Task: estimate the DD-r2SCAN result for Va_O–La_Zr in ordered Hf₀.₅Zr₀.₅O₂ [No. 7] (O site, 1 Hf + 2 Zr neighbours at a mean 2.11 Å, net moment 1 μB at charge +2 and 0 μB at charge +1) (remark: such values missed their lab check).
Answer: ħΩ (charge +2, +2/+1 configuration coordinate) 29 meV, relaxation energy in charge state +1, from the equilibrium geometry of charge state +2 1.44 eV, mean number of phonons emitted (Huang–Rhys factor) on relaxing in charge state +1 from the charge +2 geometry 41, ħΩ (charge +1, +2/+1 configuration coordinate) 31 meV and FWHM at 0 K of the luminescence from electron capture by a centre of charge +2 0.59 eV

Q: What does DD-r2SCAN give for Ba on Hf's site next to Ta on Hf's site in monoclinic HfO2 [P21/c] (net spin 1 μB at charge +2 and 0 μB at charge +1) (remark: such values missed their lab check)?
A: The ħΩ (charge +2, +2/+1 configuration coordinate) is 25 meV, the relaxation energy in charge state +1, from the equilibrium geometry of charge state +2 is 1.55 eV, the mean number of phonons emitted (Huang–Rhys factor) on relaxing in charge state +1 from the charge +2 geometry is 47, the ħΩ (charge +1, +2/+1 configuration coordinate) is 29 meV and the FWHM at 0 K of the luminescence from electron capture by a centre of charge +2 is 0.58 eV.

Q: What does HSE06 give for Mn_Sn in rutile tin dioxide [No. 136] (total spin moment of 4 μB in the +1 charge state and 3 μB in the 0 charge state) (remark: such values missed their lab check)?
A: The ħΩ (charge +1, +1/0 configuration coordinate) is 28 meV, the relaxation energy in charge state 0, from the equilibrium geometry of charge state +1 is 1.12 eV, the mean number of phonons emitted (Huang–Rhys factor) on relaxing in charge state 0 from the charge +1 geometry is 30, the ħΩ (charge 0, +1/0 configuration coordinate) is 32 meV and the FWHM at 0 K of the luminescence from electron capture by a centre of charge +1 is 0.52 eV.

Q: What does HSE06 give for Hᵢ–Mg_Si in beta-silicon nitride (net spin moment: 1 μB for charge 0, 0 μB for charge -1, metastable defect configuration for charge 0) (remark: such values missed their lab check)?
A: The ħΩ (charge 0, 0/-1 configuration coordinate) is 54 meV, the relaxation energy in charge state -1, from the equilibrium geometry of charge state 0 is 0.81 eV, the mean number of phonons emitted (Huang–Rhys factor) on relaxing in charge state -1 from the charge 0 geometry is 10, the ħΩ (charge -1, 0/-1 configuration coordinate) is 70 meV and the FWHM at 0 K of the luminescence from electron capture by a centre of charge 0 is 0.64 eV.

Q: What does DD-r2SCAN give for Ni on Ti's site in rutile TiO2 [P42/mnm] (net spin 1 μB at charge +1 and 0 μB at charge 0) (remark: one charge is never the lowest (negative U); the spin is unsure; the same atoms are lower as another defect; depends on the cell's size; such values missed their lab check)?
A: The ħΩ (charge +1, +1/0 configuration coordinate) is 29 meV, the relaxation energy in charge state 0, from the equilibrium geometry of charge state +1 is 1.06 eV, the mean number of phonons emitted (Huang–Rhys factor) on relaxing in charge state 0 from the charge +1 geometry is 30, the ħΩ (charge 0, +1/0 configuration coordinate) is 30 meV and the FWHM at 0 K of the luminescence from electron capture by a centre of charge +1 is 0.47 eV.

Task: estimate the HSE06 result for B on Ge's site next to a vacancy of Ge in zinc-blende SiGe [F-43m] (an ordered alloy, net spin 1 μB at charge 0 and 0 μB at charge -1) (remark: the same atoms are lower as another defect; the spin is unsure; a lower electronic state was found; such values missed their lab check).
Answer: ħΩ (charge 0, 0/-1 configuration coordinate) 15 meV, relaxation energy in charge state -1, from the equilibrium geometry of charge state 0 0.26 eV, mean number of phonons emitted (Huang–Rhys factor) on relaxing in charge state -1 from the charge 0 geometry 28, ħΩ (charge -1, 0/-1 configuration coordinate) 9 meV and FWHM at 0 K of the luminescence from electron capture by a centre of charge 0 0.10 eV

Task: estimate the DD-r2SCAN result for Tc_Cd in sphalerite-type cadmium telluride (total spin moment of 4 μB in the +1 charge state and 5 μB in the 0 charge state) (remark: the spin is unsure; such values missed their lab check).
Answer: ħΩ (charge +1, +1/0 configuration coordinate) 7 meV, relaxation energy in charge state 0, from the equilibrium geometry of charge state +1 0.31 eV, mean number of phonons emitted (Huang–Rhys factor) on relaxing in charge state 0 from the charge +1 geometry 37, ħΩ (charge 0, +1/0 configuration coordinate) 8 meV and FWHM at 0 K of the luminescence from electron capture by a centre of charge +1 0.13 eV

Task: estimate the HSE06 result for a vacancy of Sr in tetragonal SrTiO3 [I4/mcm] (net spin 1 μB at charge -1 and 0 μB at charge -2) (remark: one charge is never the lowest (negative U); depends on the cell's size; may include a distortion of the host itself; such values missed their lab check).
Answer: ħΩ (charge -1, -1/-2 configuration coordinate) 19 meV, relaxation energy in charge state -2, from the equilibrium geometry of charge state -1 1.40 eV, mean number of phonons emitted (Huang–Rhys factor) on relaxing in charge state -2 from the charge -1 geometry 56, ħΩ (charge -2, -1/-2 configuration coordinate) 21 meV and FWHM at 0 K of the luminescence from electron capture by a centre of charge -1 0.50 eV

Q: What does HSE06 give for Va_O–La_Al in sapphire (alumina) (total spin moment of 1 μB in the +3 charge state and 0 μB in the +2 charge state) (remark: such values missed their lab check)?
A: The ħΩ (charge +3, +3/+2 configuration coordinate) is 56 meV, the relaxation energy in charge state +2, from the equilibrium geometry of charge state +3 is 1.55 eV, the mean number of phonons emitted (Huang–Rhys factor) on relaxing in charge state +2 from the charge +3 geometry is 22, the ħΩ (charge +2, +3/+2 configuration coordinate) is 63 meV and the FWHM at 0 K of the luminescence from electron capture by a centre of charge +3 is 0.80 eV.

Task: estimate the DD-r2SCAN result for Se on Si's site next to Zn on Si's site in diamond cubic Si [Fd-3m] (net spin 1 μB at charge +1 and 0 μB at charge 0) (remark: such values missed their lab check).
Answer: ħΩ (charge +1, +1/0 configuration coordinate) 23 meV, relaxation energy in charge state 0, from the equilibrium geometry of charge state +1 0.11 eV, mean number of phonons emitted (Huang–Rhys factor) on relaxing in charge state 0 from the charge +1 geometry 4.2, ħΩ (charge 0, +1/0 configuration coordinate) 27 meV and FWHM at 0 K of the luminescence from electron capture by a centre of charge +1 0.14 eV

Task: estimate the DD-r2SCAN result for P_S in zinc-blende ZnS [No. 216] (total spin moment of 0 μB in the +3 charge state and 1 μB in the +2 charge state) (remark: it has rearranged away from the named sites; one charge is never the lowest (negative U); one vibration describes it poorly; such values missed their lab check).
Answer: ħΩ (charge +3, +3/+2 configuration coordinate) 32 meV, mean number of phonons emitted (Huang–Rhys factor) on relaxing in charge state +2 from the charge +3 geometry 100, ħΩ (charge +2, +3/+2 configuration coordinate) 23 meV and FWHM at 0 K of the luminescence from electron capture by a centre of charge +3 0.35 eV

Q: What does HISS give for Va_Ga–C_As in zinc-blende gallium arsenide (net spin moment: 1 μB for charge -1, 2 μB for charge -2, metastable defect configuration for charge -1) (remark: may be a broken-symmetry spin state; the pair isn't bound at some charges; such values missed their lab check)?
A: The ħΩ (charge -1, -1/-2 configuration coordinate) is 12 meV, the relaxation energy in charge state -2, from the equilibrium geometry of charge state -1 is 0.36 eV, the mean number of phonons emitted (Huang–Rhys factor) on relaxing in charge state -2 from the charge -1 geometry is 26 and the ħΩ (charge -2, -1/-2 configuration coordinate) is 13 meV.

Task: estimate the HSE06 result for vanadium substituting for lanthanum in hexagonal lanthanum oxide (total spin moment of 1 μB in the +3 charge state and 0 μB in the +2 charge state) (remark: such values missed their lab check).
Answer: ħΩ (charge +3, +3/+2 configuration coordinate) 22 meV, relaxation energy in charge state +2, from the equilibrium geometry of charge state +3 1.17 eV, mean number of phonons emitted (Huang–Rhys factor) on relaxing in charge state +2 from the charge +3 geometry 40, ħΩ (charge +2, +3/+2 configuration coordinate) 24 meV and FWHM at 0 K of the luminescence from electron capture by a centre of charge +3 0.47 eV

Task: estimate the HSE06 result for B on Ga's site next to Be on Ga's site in wurtzite GaN [P63mc] (net spin 1 μB at charge 0 and 0 μB at charge -1) (remark: the pair isn't bound at some charges; such values missed their lab check).
Answer: ħΩ (charge 0, 0/-1 configuration coordinate) 40 meV, relaxation energy in charge state -1, from the equilibrium geometry of charge state 0 1.03 eV, mean number of phonons emitted (Huang–Rhys factor) on relaxing in charge state -1 from the charge 0 geometry 24, ħΩ (charge -1, 0/-1 configuration coordinate) 40 meV and FWHM at 0 K of the luminescence from electron capture by a centre of charge 0 0.43 eV

Task: estimate the HSE06 result for Fᵢ–Li_Zn in IGZO [No. 10] (no cation disorder, net spin moment per supercell 4 μB in charge state +2 and 3 μB in charge state +1) (remark: the same atoms are lower as another defect; such values missed their lab check).
Answer: ħΩ (charge +2, +2/+1 configuration coordinate) 24 meV, relaxation energy in charge state +1, from the equilibrium geometry of charge state +2 1.28 eV, mean number of phonons emitted (Huang–Rhys factor) on relaxing in charge state +1 from the charge +2 geometry 35 and ħΩ (charge +1, +2/+1 configuration coordinate) 32 meV

Q: What does DD-r2SCAN give for Hᵢ in zinc-blende ZnTe (total spin moment of 1 μB in the 0 charge state and 0 μB in the -1 charge state) (remark: one charge is never the lowest (negative U); one vibration describes it poorly; such values missed their lab check)?
A: The ħΩ (charge 0, 0/-1 configuration coordinate) is 17 meV, the mean number of phonons emitted (Huang–Rhys factor) on relaxing in charge state -1 from the charge 0 geometry is 84 and the ħΩ (charge -1, 0/-1 configuration coordinate) is 21 meV.

Task: estimate the r2SCAN result for Sr_Zr in monoclinic zirconia (total spin moment of 1 μB in the -1 charge state and 0 μB in the -2 charge state) (remark: one charge is never the lowest (negative U); such values missed their lab check).
Answer: ħΩ (charge -1, -1/-2 configuration coordinate) 31 meV, relaxation energy in charge state -2, from the equilibrium geometry of charge state -1 1.41 eV, mean number of phonons emitted (Huang–Rhys factor) on relaxing in charge state -2 from the charge -1 geometry 36, ħΩ (charge -2, -1/-2 configuration coordinate) 35 meV and FWHM at 0 K of the luminescence from electron capture by a centre of charge -1 0.63 eV